Computed values

Calculations on the (001) surface of RhPt4SnP (space group P4/mmm) (another cut) with r²SCAN yield a surface energy of 1.53 J/m2. With GGA-PBE, we obtain for hexagonal BaAlSi (space group P6_3/mmc) a formation energy of -0.40 eV/atom. With r²SCAN, we obtain for La2LuScO6 (space group R3) a volume of 14.2 Å³/atom. With r2SCAN+rVV10, we obtain for the (101) tetragonal LaAgSi surface (space group I4_1md) a surface energy of 1.38 J/m2. As measured, LaSb (Fm-3m) has a cohesive energy of 913 kJ/mol (heats of formation). With GGA-PBE, we obtain for rock-salt LaSb (space group Fm-3m) a density of 6.16 g/cm³, an energy above competing phases of -217 meV/atom, a cohesive energy of 4.74 eV/atom and a states at Fermi level of 0.12 per eV per atom. Calculations on rhombohedral Tl2CuAlCl6 (space group R3) with r2SCAN+rVV10 yield a formation energy of -1.37 eV/atom. With r2SCAN+rVV10, we obtain for the (0001) surface of LaPt4B (space group P6/mmm) a surface energy of 1.84 J/m2. Calculations on CaNiGe (space group Pnma) with r²SCAN yield a volume of 17.8 Å³/atom. Calculations on NV⁻ in diamond with back Si at (−1.4, +0.4, +1)% strain with our DFT code (PBE, 216 sites) yield a zero-field splitting D of 2236 MHz, a rhombic splitting E of 27.4 MHz and a contact coupling a of ¹³C at C1 of 137 MHz. Calculations on rhombohedral MgGa2Te4 (space group R-3m) with vdW-DF3-opt2 yield a density of 5.16 g/cm³, an energy above competing phases of 24 meV/atom and a states at Fermi level of 0.04 per eV per atom. In experiments on NbB (Cmcm), the work function is 3.61 eV (298 K). With GGA-PBE, we obtain for the (111) CrB-type NbB surface a work function of 4.15 eV. With band alignment (HSE06, as a correction to r2SCAN), we obtain for the (112) tetragonal LuTaO4 surface (space group I4_1/a) (against: SiC) a barrier for electrons from cubic SiC by HSE06 of 1.68 eV, a barrier for holes from cubic SiC by HSE06 of 2.13 eV and a limiting barrier from cubic SiC by HSE06 of 1.68 eV. With our DFT code (PBEsol), we obtain for Si: the Si(001) surface with 1 F added and 3 Si removed, structure 32f0e3 an energy from the start of -0.58 eV. With r2SCAN+U, we obtain for rhombohedral CoAl3O6 (space group R-3) a computed least direct gap of 3.27 eV. With r2SCAN+rVV10, we obtain for the (10-10) hexagonal Tl3OBr surface (space group P6_3/mmc) a semilocal electron affinity of 3.39 eV and a semilocal ionisation energy of 4.91 eV. With r2SCAN+rVV10, we obtain for orthorhombic NbRh (space group Pmma) a formation energy of -0.42 eV/atom. Calculations on rhombohedral TmScS3 (space group R-3) with a learned potential, on slabs that it relaxed and DFT didn't yield a mean surface energy of the equilibrium shape, from slabs that a learned potential relaxed and DFT didn't of 0.69 J/m², a share of the equilibrium shape on its main form of face, from slabs that a learned potential relaxed and DFT didn't of 43 %, a flatness of the equilibrium shape, from slabs that a learned potential relaxed and DFT didn't of 1.68, an elongation of the equilibrium shape, from slabs that a learned potential relaxed and DFT didn't of 1 and a sphericity of the equilibrium shape, from slabs that a learned potential relaxed and DFT didn't of 0.86. Calculations on Na-doped CuBr (10^16.5 cm⁻³) grown at 120 °C with an anion share of 1 with HSE (33% exact exchange) defect energies in mass action yield a log10 of the holes per cm³ of 18.74, a log10 of the solubility per cm³ of 13.26 and a supersaturation of 0.253 eV. With GGA-PBE, we obtain for the (111) surface of gamma-VH2 (space group Fm-3m) a work function of 4.52 eV. Calculations on LaGeCl (space group R-3m) with r2SCAN+rVV10 yield a volume of 26.5 Å³/atom. Calculations on CaBiO2Br (space group I4mm) with DD-r2SCANH with spin-orbit coupling yield a computed band gap of 3.85 eV. Calculations on 400 °C-annealed CdTe with a ZnTe content of 50% and phosphorus doping of 10^18.13 cm⁻³ (growth conditions: 750 °C, anion share 0.6, 10^0 bar hydrogen) with VASP (PBEsol with hybrid band edges) yield a log10 of the holes per cm³ of 17.98, an acceptor level of 0.0472 eV, a log10 of the compensating charge per cm³ of 15.67 and a supersaturation of 0.0580 eV. Calculations on monoclinic Zn3(PO4)2 (space group P2_1/c) (element: Zn) with a learned potential, harmonic, on a structure that the potential relaxed and DFT didn't yield a lowest optical phonon at Γ (negative if imaginary) by a learned potential of 71 cm⁻¹, a highest phonon at Γ without the LO shift by a learned potential of 1164 cm⁻¹, a lowest phonon among the waves that double the cell (negative if imaginary) by a learned potential of 46 cm⁻¹, a most imaginary phonon (negative, or 0 if there is none) by a learned potential of 0 cm⁻¹, a top of the phonon spectrum by a learned potential of 1190 cm⁻¹ and a mean phonon frequency by a learned potential of 466 cm⁻¹. Calculations on Au/Pd(100) grown at 350 K with a flux of 0.05 ML s⁻¹ with VASP (PBE) yield a descent barrier of 0.497 eV, a log10 of the islands per cm² of 12.44, a seed left bare at 1 ML of 2.19 % and an atoms swapped into the seed of 0.0 %. Calculations on orthorhombic K2PtF6 (space group Pnma) (start: r²SCAN) with G0W0@r2SCAN yield a least direct gap by G0W0 from r2SCAN of 7.34 eV and an excess of the least direct gap over the band gap by G0W0 from r2SCAN of 0.06 eV. Calculations on RbPbBiF6 (space group Imm2) with PET-MAD, harmonic (on a structure that the potential relaxed and DFT didn't) yield a lowest optical phonon at Γ (negative if imaginary) by a learned potential of 10 cm⁻¹, a highest phonon at Γ without the LO shift by a learned potential of 388 cm⁻¹, a lowest phonon among the waves that double the cell (negative if imaginary) by a learned potential of -10 cm⁻¹, a most imaginary phonon (negative, or 0 if there is none) by a learned potential of -10 cm⁻¹ and a top of the phonon spectrum by a learned potential of 419 cm⁻¹. With r²SCAN, we obtain for interstitial H in NdCoAl4 (space group Pmma) (remark: 4f moments left out) a binding energy of one added H atom of -0.29 eV, a volume that one added H atom takes up of 2.2 Å³ and a change of the cell's net moment with one H atom added of 0.00 μB. With r²SCAN, we obtain for Li(Mg) in orthorhombic AgMgVO4 (space group Pnma) a room-temperature width of the acceptor's emission band of 0.54 eV and a defect's Huang-Rhys factor of 11.3. Calculations on the (010) surface of Y2Ru2Rh3B4 (space group Fmmm) with RPBE yield an adsorption energy of N by RPBE of -1.10 eV. Calculations on trigonal MgZrN2 (space group P3m1) with r²SCAN yield a net magnetic moment of 0.00 μB/atom. Calculations on hexagonal YbCuBi (space group P6_3mc) with r2SCAN+rVV10 yield a volume of 22.6 Å³/atom. Calculations on rhombohedral PbCuI3 (space group R3m) with r2SCAN+rVV10 yield a volume of 35.6 Å³/atom.